Crystal  Symmetry  Case  Method  Remark  Result  experiment
MgHgS$_2$  R$\bar{3}$m  -  DFT-PBEsol  -  lowest zone-center optical phonon frequency (negative if imaginary) 81.24 cm^-1; ε$_∞$ (isotropic average) 6.051; n$_∞$ (orientational average) 2.460  -
ScInW$_2$O$_8$  P$\bar{3}$m1  2 GPa  DFT-PBEsol  -  ε$_s$ 14.2  -
Mg$_7$In  Fm$\bar{3}$m  -  PET-MAD-S 1.6 (machine-learned potential)  -  isotropic shear modulus μ (Hill approximation) 18.63 GPa; aggregate Young's modulus Y (VRH) 48.35 GPa; second-order elastic constant C$_{11}$ 54.58 GPa; second-order elastic constant C$_{12}$ 32.34 GPa; second-order elastic constant C$_{44}$ 26.34 GPa; ν$_H$ 0.297  -
Cs$_4$BeAs$_2$  R$\bar{3}$m  using the Cs$_4$BeP$_2$ cell parameters  DFT-PBEsol  without LO-TO splitting  maximum zone-center phonon frequency (no LO-TO splitting) 801 cm^-1  -
Hf$_3$C$_2$N  P$\bar{3}$m1  -  DFT-PBEsol  -  ρλ figure of merit for c-axis transport 22.97 10⁻¹⁶ Ω m²; ν$_H$ 0.192; longitudinal wave speed c$_L$ in a polycrystal 6.305 km s⁻¹; aggregate shear-wave velocity V$_S$ 3.895 km s⁻¹; Θ$_D$ (elastic) 558.8 K  -
Au$_2$Al$_2$S$_2$TeSe  P1  -  TASK  -  calculated minimum direct band gap 3.074 eV  -
InGa$_2$AlAs$_4$  R3m  -  M08-HX  -  calculated minimum direct band gap 3.548 eV  -
BaAl$_2$S$_4$  I422  -  PET-MAD-S 1.6 (machine-learned potential)  -  isotropic shear modulus μ (Hill approximation) 22.03 GPa; aggregate Young's modulus Y (VRH) 54.78 GPa; second-order elastic constant C$_{11}$ 58.22 GPa; second-order elastic constant C$_{12}$ 19.20 GPa; second-order elastic constant C$_{13}$ 16.75 GPa; second-order elastic constant C$_{33}$ 108.6 GPa  -
Sr$_3$N$_2$  C2/m  -  hybrid DFT (HSE06)  -  unit-cell edge length a 15.91 Å; b-axis lattice constant 4.046 Å; c 10.05 Å; mass density 4.556 g/cm3; mean nearest-neighbour (NN) spacing 2.546 Å; β (conventional cell) 100.7 deg  -
ZnSiP2  Pna21  -  hybrid DFT (HSE06)  -  volume per atom 19.1 Å3/atom  -
Pb$_3$ZnSnTe$_5$  R3m  using the Pb$_3$CdSnTe$_5$ cell parameters  DFT (r2SCAN)  -  lowest zone-center optical phonon frequency (negative if imaginary) -50.53 cm^-1  -
RbCuS  P6$_3$/mmc  -  DFT (r2SCAN)  -  mass density 4.305 g/cm3; mean nearest-neighbour (NN) spacing 2.676 Å; unit-cell edge length a 3.986 Å; c 10.15 Å; Rb-site bond length averaged over the 12 nearest neighbours 3.426 Å  -
SnO2  Fddd  -  PET-OMAD-S (machine-learned potential)  -  Θ$_D$ (elastic) 379.9 K  SnO2 (P42/mnm): Debye temperature = 570 K
delafossite PdCoO$_2$  R$\bar{3}$m  -  DFT (r2SCAN)  -  ρ(300 K) 4.8 μΩ cm  resistivity = 2100 μΩ cm (delafossite, along c, 298 K)
rhombohedral InGaAl2O6  R-3  -  DFT-PBEsol  -  lowest zone-center optical phonon frequency (negative if imaginary) 119.7 cm^-1; ε$_∞$ (isotropic average) 3.767; κ$_l$,avg (300 K) 9.194 W m⁻¹ K⁻¹; κ$_L$ (⊥ c, 300 K) 10.20 W m⁻¹ K⁻¹; κ$_L$ along the c axis at 300 K 7.184 W m⁻¹ K⁻¹; κ$_l$,avg (300 K, no isotope scattering) 9.213 W m⁻¹ K⁻¹  -
Ag2In  Cmcm  -0.75% biaxial strain in the (001) plane  hybrid DFT (HSE06)  -  lowest zone-center optical phonon frequency (negative if imaginary) 57.00 cm^-1  -